Relaxed structures from a DFT study of these cases:
- a 2-atom Mg cluster on hydroxylated α-Al2O3(0001), with 15.3 bridging OH per nm²
- a single Mg adatom on hydroxylated α-Al2O3(0001), with 15.3 bridging OH per nm²
- a 3-atom Mg cluster on hydroxylated α-Al2O3(0001), with 15.3 bridging OH per nm²
- a 4-atom Mg cluster on hydroxylated α-Al2O3(0001), with 15.3 bridging OH per nm²
- a 5-atom Mg cluster on hydroxylated α-Al2O3(0001), with 15.3 bridging OH per nm²
- a 6-atom Mg cluster on hydroxylated α-Al2O3(0001), with 15.3 bridging OH per nm²

They can include metastable forms and reference structures, such as a clean host or a free molecule. Learned potentials proposed many of the starting structures, and made any amorphous part.

A slab (Al49H21Mg6O84), relaxed in r2SCAN+rVV10 with the first 35 atoms held:
160
Lattice="12.5758 0 0 -6.2879 10.891 0 0 0 26" pbc="T T F"
Al 0.001 0 2
Al 8.085 1.556 2
Al 3.594 3.112 2
Al -0.897 4.668 2
Al 7.187 6.224 2
Al 2.696 7.78 2
Al -1.796 9.336 2
O 11.002 0.59 2.137
O 1.299 1.069 2.137
O 3.871 1.453 2.137
O 6.511 2.146 2.137
O 9.383 2.625 2.137
O -0.621 3.009 2.137
O 2.019 3.702 2.137
O 4.892 4.181 2.137
O 7.464 4.565 2.137
O -2.472 5.258 2.137
O 0.401 5.737 2.137
O 2.972 6.121 2.137
O 5.612 6.814 2.137
O -4.091 7.293 2.137
O -1.519 7.677 2.137
O 1.121 8.369 2.137
O 3.994 8.848 2.137
O 6.565 9.233 2.137
O -3.37 9.925 2.137
O -0.498 10.404 2.137
O 2.074 10.788 2.137
Al 5.39 1.038 3.002
Al 0.899 2.594 3.002
Al 8.984 4.149 3.002
Al 4.492 5.705 3.002
Al 0.001 7.261 3.002
Al -4.49 8.817 3.002
Al 3.594 10.373 3.002
Al 2.694 0.518 3.282
Al 10.783 2.075 3.279
Al 6.288 3.633 3.277
Al 1.796 5.187 3.28
Al -2.693 6.743 3.28
Al 5.39 8.299 3.28
Al 0.898 9.852 3.279
O 4.277 0.068 4.286
O 6.787 0.564 4.283
O 9.597 0.929 4.277
O -0.214 1.62 4.279
O 2.301 2.111 4.277
O 5.108 2.488 4.284
O 7.863 3.176 4.279
O 10.381 3.67 4.276
O 0.616 4.042 4.276
O 3.379 4.735 4.277
O 5.889 5.229 4.278
O 8.701 5.601 4.274
O -1.112 6.29 4.279
O 1.398 6.783 4.274
O 4.209 7.157 4.279
O 6.971 7.847 4.279
O -3.093 8.338 4.279
O -0.285 8.716 4.28
O 2.477 9.403 4.282
O 4.992 9.892 4.279
O -4.776 10.265 4.282
Al 8.089 1.559 5.13
Al 3.589 3.115 5.143
Al 7.191 6.227 5.141
Al -0.892 4.665 5.157
Al 2.694 7.775 5.151
Al -1.799 9.332 5.157
Al -6.287 10.889 5.159
Al 5.383 1.04 5.613
Al 0.894 2.588 5.615
Al 8.997 4.154 5.607
Al 4.488 5.717 5.614
Al -0.007 7.252 5.61
Al -4.494 8.819 5.616
Al 3.598 10.37 5.61
O 9.198 2.511 6.447
O 7.465 4.786 6.438
O 8.341 0.12 6.463
O 11.189 0.48 6.457
O 1.117 0.954 6.464
O 3.879 1.677 6.486
O 6.676 2.032 6.508
O -0.622 3.23 6.46
O 2.207 3.585 6.454
O 4.708 4.071 6.459
O -2.277 5.148 6.456
O 0.219 5.626 6.461
O 2.964 6.344 6.455
O 5.807 6.714 6.471
O 8.303 7.187 6.468
O -1.516 7.906 6.467
O 1.3 8.251 6.459
O 3.798 8.739 6.461
O 6.56 9.442 6.479
O -3.182 9.814 6.467
O -0.679 10.311 6.478
Al 2.689 0.509 7.411
Al 10.803 2.075 7.41
Al 6.288 3.668 7.352
Al 1.795 5.185 7.397
Al -2.674 6.735 7.409
Al 5.369 8.298 7.406
Al 0.891 9.831 7.353
Al 12.555 0.016 7.736
Al 8.117 1.56 7.674
Al 3.56 3.117 7.701
Al -0.914 4.68 7.735
Al 7.197 6.238 7.7
Al 2.666 7.798 7.729
Al -1.822 9.346 7.736
O 8.724 5.75 8.536
O 9.623 1.104 8.553
O -0.414 1.537 8.618
O 2.447 2 8.601
O 7.666 3.082 8.593
O 10.511 3.56 8.579
O 0.631 4.21 8.562
O 3.178 4.649 8.593
O 6.058 5.129 8.559
H 3.903 5.296 8.627
O -1.308 6.205 8.619
O 1.545 6.673 8.607
O 4.209 7.337 8.56
O -2.949 8.216 8.595
H 7.544 8.405 8.608
O -0.261 8.938 8.568
O 2.259 9.357 8.592
O 5.118 9.781 8.573
H 3.038 9.942 8.608
O -4.77 10.421 8.568
O -2.243 10.857 8.638
H 4.792 0.569 8.721
H 0.332 2.156 8.672
O 5.098 2.755 8.725
H 8.399 3.718 8.71
H -0.545 6.804 8.67
O 6.807 7.76 8.68
O 6.996 0.547 8.773
H 7.526 0.031 9.402
H 4.904 3.401 9.439
H 9.741 1.306 9.491
H 2.766 1.772 9.478
H -1.858 3.34 9.493
H 0.799 4.403 9.485
H 6.3 4.928 9.488
H 8.856 5.856 9.487
H 1.875 6.432 9.478
H 4.315 7.417 9.522
H -2.695 7.964 9.488
H -0.101 9.124 9.494
H 5.255 9.616 9.513
H -4.612 10.607 9.495
Mg 6.626 2.185 10.143
Mg 6.728 7.455 10.853
Mg 4.707 5.392 11.965
Mg 7.711 4.794 12.135
Mg 8.676 2.006 12.478
Mg 5.831 2.632 13.034

A slab (Al49H21Mg6O84), relaxed in r2SCAN+rVV10 with the first 35 atoms held:
160
Lattice="12.5758 0 0 -6.2879 10.891 0 0 0 26" pbc="T T F"
Al 0.001 0 2
Al 8.085 1.556 2
Al 3.594 3.112 2
Al -0.897 4.668 2
Al 7.187 6.224 2
Al 2.696 7.78 2
Al -1.796 9.336 2
O 11.002 0.59 2.137
O 1.299 1.069 2.137
O 3.871 1.453 2.137
O 6.511 2.146 2.137
O 9.383 2.625 2.137
O -0.621 3.009 2.137
O 2.019 3.702 2.137
O 4.892 4.181 2.137
O 7.464 4.565 2.137
O -2.472 5.258 2.137
O 0.401 5.737 2.137
O 2.972 6.121 2.137
O 5.612 6.814 2.137
O -4.091 7.293 2.137
O -1.519 7.677 2.137
O 1.121 8.369 2.137
O 3.994 8.848 2.137
O 6.565 9.233 2.137
O -3.37 9.925 2.137
O -0.498 10.404 2.137
O 2.074 10.788 2.137
Al 5.39 1.038 3.002
Al 0.899 2.594 3.002
Al 8.984 4.149 3.002
Al 4.492 5.705 3.002
Al 0.001 7.261 3.002
Al -4.49 8.817 3.002
Al 3.594 10.373 3.002
Al 2.694 0.518 3.283
Al 10.783 2.076 3.28
Al 6.288 3.634 3.282
Al 1.797 5.187 3.283
Al -2.695 6.743 3.283
Al 5.391 8.297 3.282
Al 0.898 9.852 3.28
O 4.277 0.065 4.282
O 6.789 0.562 4.283
O 9.597 0.934 4.273
O -0.215 1.621 4.277
O 2.3 2.114 4.277
O 5.107 2.487 4.286
O 7.868 3.178 4.279
O 10.383 3.674 4.276
O 0.616 4.045 4.276
O 3.379 4.731 4.283
O 5.891 5.223 4.281
O 8.696 5.599 4.281
O -1.112 6.291 4.28
O 1.4 6.786 4.278
O 4.207 7.154 4.278
O 6.969 7.842 4.28
O -3.094 8.336 4.277
O -0.285 8.718 4.282
O 2.478 9.402 4.28
O 4.991 9.894 4.276
O -4.776 10.265 4.278
Al 8.09 1.56 5.13
Al 2.699 7.776 5.149
Al 3.588 3.109 5.157
Al -0.891 4.669 5.156
Al 7.184 6.224 5.16
Al -1.805 9.331 5.154
Al -6.284 10.89 5.155
Al 5.382 1.048 5.611
Al 0.899 2.593 5.612
Al 8.989 4.164 5.607
Al 4.488 5.701 5.618
Al -0.005 7.259 5.615
Al -4.501 8.812 5.621
Al 3.604 10.368 5.6
O 8.369 0.126 6.457
O 11.184 0.484 6.454
O 1.106 0.957 6.459
O 3.866 1.667 6.478
O 6.706 2.043 6.488
O 9.213 2.526 6.457
O -0.615 3.239 6.458
O 2.206 3.585 6.465
O 4.706 4.06 6.472
O 7.465 4.776 6.476
O -2.282 5.153 6.463
O 0.222 5.633 6.468
O 2.965 6.339 6.467
O 5.795 6.695 6.465
O 8.299 7.18 6.469
O -1.518 7.909 6.465
O 1.305 8.265 6.468
O 3.798 8.737 6.465
O 6.55 9.451 6.463
O -3.188 9.809 6.467
O -0.685 10.318 6.478
Al 0.892 9.86 7.337
Al 2.66 0.5 7.398
Al 10.818 2.083 7.391
Al 6.282 3.639 7.389
Al 1.8 5.175 7.412
Al -2.688 6.744 7.406
Al 5.388 8.284 7.41
Al 12.535 0.009 7.73
Al 8.142 1.591 7.676
Al 3.573 3.114 7.728
Al -0.912 4.694 7.729
Al 7.168 6.245 7.739
Al 2.672 7.775 7.718
Al -1.818 9.357 7.734
H 3.183 9.87 8.48
O 7.05 0.474 8.644
O 9.638 1.103 8.564
O -0.417 1.541 8.611
O 2.431 1.998 8.595
O 5.14 2.595 8.598
O -2.054 3.563 8.579
H 8.459 3.763 8.561
O 0.623 4.218 8.573
O 3.177 4.635 8.621
O 6.022 5.096 8.576
O 8.71 5.761 8.566
O -1.318 6.211 8.622
O 1.534 6.685 8.607
O 4.2 7.329 8.577
O 6.746 7.757 8.623
O -2.939 8.224 8.603
O -0.252 8.944 8.564
O 2.332 9.386 8.593
O 5.081 9.786 8.565
O -4.803 10.417 8.561
O -2.3 10.843 8.645
H 0.34 2.147 8.658
O 7.732 3.108 8.66
H 3.913 5.268 8.667
H -0.554 6.809 8.667
H 7.48 8.391 8.683
H 4.555 0.708 8.82
H 6.226 0.965 8.779
H 9.827 1.334 9.485
H 2.666 1.794 9.503
H 5.214 2.859 9.534
H -1.799 3.342 9.48
H 0.784 4.428 9.493
H 6.18 4.943 9.516
H 8.873 5.922 9.498
H 1.821 6.485 9.503
H 4.351 7.546 9.503
H -2.638 7.976 9.481
H -0.178 8.992 9.528
H 5.244 9.607 9.5
H -4.619 10.593 9.484
Mg 1.705 10.45 10.255
Mg 7.75 3.006 10.849
Mg 5.796 1.133 12.19
Mg 3.657 9.048 12.363
Mg 8.746 0.899 12.859
Mg 0.74 9.254 12.874

A slab (Al49H21Mg6O84), relaxed in r2SCAN+rVV10 with the first 35 atoms held:
160
Lattice="12.5758 0 0 -6.2879 10.891 0 0 0 26" pbc="T T F"
Al 0.001 0 2
Al 8.085 1.556 2
Al 3.594 3.112 2
Al -0.897 4.668 2
Al 7.187 6.224 2
Al 2.696 7.78 2
Al -1.796 9.336 2
O 11.002 0.59 2.137
O 1.299 1.069 2.137
O 3.871 1.453 2.137
O 6.511 2.146 2.137
O 9.383 2.625 2.137
O -0.621 3.009 2.137
O 2.019 3.702 2.137
O 4.892 4.181 2.137
O 7.464 4.565 2.137
O -2.472 5.258 2.137
O 0.401 5.737 2.137
O 2.972 6.121 2.137
O 5.612 6.814 2.137
O -4.091 7.293 2.137
O -1.519 7.677 2.137
O 1.121 8.369 2.137
O 3.994 8.848 2.137
O 6.565 9.233 2.137
O -3.37 9.925 2.137
O -0.498 10.404 2.137
O 2.074 10.788 2.137
Al 5.39 1.038 3.002
Al 0.899 2.594 3.002
Al 8.984 4.149 3.002
Al 4.492 5.705 3.002
Al 0.001 7.261 3.002
Al -4.49 8.817 3.002
Al 3.594 10.373 3.002
Al 2.696 0.517 3.28
Al 10.778 2.074 3.281
Al 6.292 3.632 3.28
Al 1.797 5.19 3.28
Al -2.696 6.743 3.28
Al 5.39 8.297 3.283
Al 0.9 9.854 3.282
O 4.275 0.067 4.281
O 6.789 0.558 4.276
O 9.601 0.931 4.28
O -0.214 1.623 4.287
O 2.295 2.119 4.284
O 5.106 2.487 4.275
O 7.87 3.176 4.276
O 10.387 3.667 4.275
O 0.615 4.042 4.286
O 3.371 4.732 4.282
O 5.888 5.226 4.277
O 8.698 5.599 4.275
O -1.112 6.291 4.275
O 1.4 6.782 4.279
O 4.207 7.155 4.279
O 6.971 7.845 4.28
O -3.093 8.339 4.275
O -0.283 8.712 4.278
O 2.481 9.401 4.281
O 4.992 9.896 4.281
O -4.775 10.273 4.28
Al 3.599 3.114 5.131
Al -0.903 4.673 5.139
Al 6.286 10.888 5.15
Al 8.087 1.554 5.153
Al 7.189 6.221 5.159
Al 2.697 7.782 5.158
Al -1.794 9.331 5.153
Al 5.397 1.031 5.609
Al 0.893 2.598 5.612
Al 8.976 4.148 5.611
Al 4.498 5.712 5.613
Al -0.001 7.27 5.613
Al -4.495 8.807 5.61
Al 3.591 10.372 5.622
O -2.283 5.148 6.442
O 8.36 0.12 6.467
O 11.19 0.485 6.487
O 1.113 0.977 6.486
O 3.855 1.674 6.454
O 6.695 2.034 6.456
O 9.196 2.514 6.454
O -0.614 3.218 6.493
O 2.186 3.589 6.511
O 4.705 4.069 6.452
O 7.46 4.788 6.459
O 0.216 5.625 6.46
O 2.976 6.341 6.464
O 5.801 6.703 6.464
O 8.301 7.182 6.462
O -1.523 7.9 6.461
O 1.311 8.259 6.464
O 3.815 8.74 6.47
O 6.563 9.458 6.46
O -3.186 9.809 6.456
O -0.685 10.295 6.465
Al 2.698 0.496 7.358
Al 10.749 2.072 7.41
Al 6.31 3.631 7.408
Al 1.796 5.225 7.369
Al -2.697 6.741 7.395
Al 5.396 8.286 7.413
Al 0.902 9.85 7.406
Al 8.055 1.57 7.724
Al 3.631 3.114 7.672
Al -0.937 4.676 7.693
Al 7.167 6.236 7.738
Al 2.689 7.815 7.739
Al -1.815 9.352 7.73
Al 6.275 10.879 7.716
O 5.135 2.655 8.546
O 4.067 0.013 8.597
O 6.917 0.448 8.592
H 4.846 0.598 8.626
O 9.595 1.115 8.594
H 0.336 2.148 8.596
O 7.671 3.096 8.609
O -2.053 3.559 8.57
O 3.164 4.615 8.633
O 6.019 5.113 8.586
O 8.716 5.765 8.556
O -1.313 6.203 8.598
O 1.556 6.676 8.586
H -0.585 6.847 8.628
O 4.219 7.319 8.573
O 6.769 7.761 8.619
O -2.953 8.23 8.596
O -0.281 8.877 8.569
O 2.264 9.326 8.628
O 5.147 9.782 8.608
O -4.745 10.475 8.553
O -0.399 1.521 8.684
O 2.503 2.066 8.719
H 8.42 3.712 8.651
O 0.607 4.29 8.686
H 7.53 8.362 8.668
H 3.003 9.952 8.701
H 3.9 5.246 8.756
H 2.992 1.559 9.39
H 0.384 4.872 9.444
H 7.215 0.224 9.477
H 9.665 1.425 9.506
H 5.263 2.821 9.49
H -1.872 3.434 9.52
H 6.255 4.872 9.488
H 8.9 5.904 9.486
H 1.79 6.501 9.51
H 4.375 7.484 9.506
H -2.648 7.976 9.471
H -0.093 9.056 9.491
H 5.448 9.531 9.49
H -4.599 10.605 9.497
Mg 2.067 3.625 10.121
Mg -0.429 1.325 10.892
Mg -0.706 4.02 12.174
Mg 4.392 3.741 12.335
Mg 1.983 5.426 12.67
Mg 1.711 2.377 12.876

A slab (Al49H21Mg6O84), relaxed in PBEsol with the first 35 atoms held:
160
Lattice="12.5758 0 0 -6.2879 10.891 0 0 0 26" pbc="T T F"
Al 0.001 0 2
Al 8.085 1.556 2
Al 3.594 3.112 2
Al -0.897 4.668 2
Al 7.187 6.224 2
Al 2.696 7.78 2
Al -1.796 9.336 2
O 11.002 0.59 2.137
O 1.299 1.069 2.137
O 3.871 1.453 2.137
O 6.511 2.146 2.137
O 9.383 2.625 2.137
O -0.621 3.009 2.137
O 2.019 3.702 2.137
O 4.892 4.181 2.137
O 7.464 4.565 2.137
O -2.472 5.258 2.137
O 0.401 5.737 2.137
O 2.972 6.121 2.137
O 5.612 6.814 2.137
O -4.091 7.293 2.137
O -1.519 7.677 2.137
O 1.121 8.369 2.137
O 3.994 8.848 2.137
O 6.565 9.233 2.137
O -3.37 9.925 2.137
O -0.498 10.404 2.137
O 2.074 10.788 2.137
Al 5.39 1.038 3.002
Al 0.899 2.594 3.002
Al 8.984 4.149 3.002
Al 4.492 5.705 3.002
Al 0.001 7.261 3.002
Al -4.49 8.817 3.002
Al 3.594 10.373 3.002
Al 2.694 0.518 3.294
Al 10.783 2.076 3.29
Al 6.288 3.633 3.293
Al 1.797 5.187 3.294
Al -2.695 6.743 3.294
Al 5.391 8.297 3.293
Al 0.898 9.852 3.291
O 4.275 0.069 4.293
O 6.787 0.56 4.291
O 9.601 0.933 4.281
O -0.216 1.624 4.287
O 2.297 2.11 4.288
O 5.109 2.487 4.295
O 7.867 3.182 4.288
O 10.383 3.672 4.285
O 0.62 4.045 4.286
O 3.377 4.734 4.294
O 5.888 5.22 4.291
O 8.698 5.6 4.289
O -1.113 6.294 4.29
O 1.398 6.784 4.288
O 4.21 7.153 4.287
O 6.967 7.845 4.29
O -3.096 8.334 4.287
O -0.282 8.717 4.292
O 2.477 9.405 4.29
O 4.989 9.892 4.286
O -4.774 10.265 4.288
Al 8.092 1.56 5.141
Al 3.588 3.108 5.169
Al -0.891 4.669 5.167
Al 7.183 6.224 5.172
Al 2.699 7.777 5.161
Al -1.805 9.331 5.166
Al -6.285 10.889 5.167
Al 5.383 1.047 5.623
Al 0.898 2.593 5.624
Al 8.989 4.165 5.619
Al 4.486 5.699 5.63
Al -0.005 7.26 5.627
Al -4.503 8.811 5.633
Al 3.602 10.368 5.614
O 8.368 0.129 6.474
O 11.183 0.486 6.474
O 1.105 0.956 6.477
O 3.863 1.665 6.495
O 6.708 2.045 6.5
O 9.219 2.526 6.471
O -0.615 3.242 6.477
O 2.207 3.583 6.484
O 4.708 4.056 6.493
O 7.462 4.779 6.488
O -2.28 5.154 6.481
O 0.225 5.632 6.484
O 2.963 6.34 6.484
O 5.793 6.693 6.485
O 8.298 7.179 6.487
O -1.518 7.911 6.483
O 1.305 8.267 6.489
O 3.799 8.734 6.481
O 6.546 9.451 6.481
O -3.188 9.809 6.484
O -0.687 10.316 6.495
Al 2.657 0.497 7.416
Al 10.819 2.086 7.416
Al 6.285 3.638 7.409
Al 1.803 5.173 7.433
Al -2.689 6.746 7.427
Al 5.386 8.281 7.432
Al 0.892 9.866 7.368
Al 8.143 1.595 7.699
Al 2.668 7.777 7.743
Al 12.53 0.01 7.755
Al 3.573 3.112 7.755
Al -0.911 4.699 7.754
Al 7.164 6.244 7.765
Al -1.818 9.36 7.761
H 3.218 9.87 8.509
O 9.64 1.1 8.6
O -0.411 1.549 8.645
O 2.417 1.996 8.626
O 5.146 2.562 8.633
O 10.515 3.568 8.612
H 8.47 3.795 8.574
O 0.627 4.202 8.6
O 6.007 5.091 8.61
O 8.712 5.744 8.589
O 1.522 6.68 8.637
O 4.197 7.313 8.609
O -2.946 8.223 8.638
O -0.248 8.933 8.601
O 2.341 9.393 8.62
O 5.057 9.787 8.592
O -4.805 10.396 8.587
O 7.039 0.481 8.672
H 0.363 2.162 8.672
O 7.736 3.122 8.671
O 3.184 4.639 8.653
H 3.934 5.279 8.683
O -1.312 6.222 8.655
H -0.534 6.828 8.68
O 6.747 7.765 8.652
H 7.49 8.412 8.695
O -2.298 10.856 8.678
H 4.568 0.746 8.787
H 6.215 1.003 8.805
H 9.796 1.371 9.529
H 2.701 1.763 9.525
H -1.764 3.319 9.505
H 0.79 4.45 9.521
H 6.23 4.907 9.546
H 8.868 5.903 9.534
H 1.854 6.462 9.524
H 4.341 7.566 9.541
H -2.588 7.93 9.492
H 5.234 9.589 9.533
H -4.61 10.606 9.511
H 5.235 2.842 9.577
H -0.169 9.052 9.572
Mg 1.729 10.474 10.284
Mg 7.79 3.074 10.885
Mg 5.793 1.145 12.157
Mg 3.707 9.072 12.362
Mg 8.696 0.896 12.922
Mg 0.782 9.176 12.881

A slab (Al49H21Mg6O84), relaxed in rev-vdW-DF2 with the first 35 atoms held:
160
Lattice="12.5758 0 0 -6.2879 10.891 0 0 0 26" pbc="T T F"
Al 0.001 0 2
Al 8.085 1.556 2
Al 3.594 3.112 2
Al -0.897 4.668 2
Al 7.187 6.224 2
Al 2.696 7.78 2
Al -1.796 9.336 2
O 11.002 0.59 2.137
O 1.299 1.069 2.137
O 3.871 1.453 2.137
O 6.511 2.146 2.137
O 9.383 2.625 2.137
O -0.621 3.009 2.137
O 2.019 3.702 2.137
O 4.892 4.181 2.137
O 7.464 4.565 2.137
O -2.472 5.258 2.137
O 0.401 5.737 2.137
O 2.972 6.121 2.137
O 5.612 6.814 2.137
O -4.091 7.293 2.137
O -1.519 7.677 2.137
O 1.121 8.369 2.137
O 3.994 8.848 2.137
O 6.565 9.233 2.137
O -3.37 9.925 2.137
O -0.498 10.404 2.137
O 2.074 10.788 2.137
Al 5.39 1.038 3.002
Al 0.899 2.594 3.002
Al 8.984 4.149 3.002
Al 4.492 5.705 3.002
Al 0.001 7.261 3.002
Al -4.49 8.817 3.002
Al 3.594 10.373 3.002
Al 2.694 0.517 3.302
Al 10.783 2.076 3.299
Al 6.288 3.633 3.301
Al 1.797 5.187 3.302
Al -2.694 6.743 3.302
Al 5.391 8.297 3.301
Al 0.898 9.853 3.3
O 4.274 0.067 4.302
O 6.789 0.559 4.302
O 9.599 0.935 4.292
O -0.217 1.623 4.297
O 2.299 2.11 4.297
O 5.109 2.488 4.305
O 7.866 3.18 4.299
O 10.385 3.672 4.295
O 0.619 4.047 4.295
O 3.377 4.732 4.303
O 5.89 5.221 4.301
O 8.699 5.601 4.299
O -1.114 6.292 4.3
O 1.4 6.784 4.298
O 4.209 7.155 4.298
O 6.967 7.843 4.3
O -3.095 8.333 4.296
O -0.282 8.719 4.303
O 2.476 9.404 4.301
O 4.991 9.892 4.296
O -4.775 10.267 4.297
Al 8.089 1.56 5.159
Al 3.589 3.109 5.183
Al -0.891 4.67 5.181
Al 7.184 6.223 5.186
Al 2.699 7.776 5.176
Al -1.806 9.331 5.18
Al -6.285 10.89 5.181
Al 5.382 1.047 5.639
Al 0.899 2.593 5.64
Al 8.99 4.164 5.636
Al 4.487 5.699 5.647
Al -0.005 7.26 5.644
Al -4.503 8.811 5.648
Al 3.602 10.37 5.63
O 8.368 0.127 6.498
O 11.182 0.487 6.494
O 1.106 0.958 6.498
O 3.865 1.664 6.519
O 6.704 2.043 6.522
O 9.217 2.527 6.494
O -0.614 3.239 6.497
O 2.207 3.587 6.503
O 4.71 4.058 6.513
O 7.463 4.778 6.508
O -2.281 5.156 6.501
O 0.225 5.634 6.507
O 2.963 6.338 6.505
O 5.793 6.696 6.504
O 8.3 7.18 6.507
O -1.521 7.907 6.503
O 1.304 8.268 6.51
O 3.8 8.738 6.503
O 6.547 9.45 6.501
O -3.19 9.809 6.505
O -0.686 10.317 6.516
Al 2.659 0.498 7.443
Al 10.819 2.087 7.438
Al 6.291 3.639 7.437
Al 0.891 9.865 7.393
Al 1.804 5.175 7.459
Al -2.69 6.744 7.454
Al 5.387 8.283 7.455
Al 8.142 1.595 7.732
Al 12.532 0.01 7.781
Al 3.572 3.112 7.779
Al -0.91 4.699 7.78
Al 7.164 6.245 7.79
Al 2.668 7.779 7.772
Al -1.82 9.356 7.785
H 3.196 9.885 8.55
O 9.642 1.099 8.627
O -2.058 3.568 8.643
H 8.457 3.777 8.645
O 0.627 4.206 8.633
O 6.01 5.096 8.641
O 8.71 5.747 8.621
O 4.2 7.316 8.635
O -0.252 8.929 8.625
O 5.067 9.788 8.626
O -4.805 10.401 8.62
O 7.038 0.48 8.707
O -0.41 1.549 8.675
O 2.417 1.997 8.655
H 0.361 2.159 8.713
O 5.138 2.572 8.667
O 7.722 3.11 8.707
O 3.186 4.639 8.685
H 3.938 5.272 8.724
O -1.312 6.22 8.686
O 1.525 6.685 8.669
H -0.541 6.829 8.725
O 6.749 7.764 8.685
O -2.952 8.225 8.664
H 7.493 8.405 8.738
O 2.334 9.392 8.658
O -2.302 10.844 8.709
H 6.217 1.006 8.823
H 4.567 0.718 8.862
H -1.761 3.333 9.539
H -2.628 7.96 9.541
H -4.619 10.602 9.548
H 9.816 1.362 9.551
H 2.677 1.784 9.566
H 5.211 2.871 9.602
H 0.788 4.44 9.558
H 6.23 4.923 9.578
H 8.863 5.913 9.565
H 1.838 6.471 9.565
H 4.354 7.541 9.57
H -0.18 9.034 9.597
H 5.262 9.586 9.562
Mg 1.697 10.468 10.356
Mg 7.733 3.045 11.06
Mg 5.611 1.001 12.222
Mg 3.766 9.001 12.392
Mg 0.718 8.909 12.84
Mg 8.5 0.703 13.158
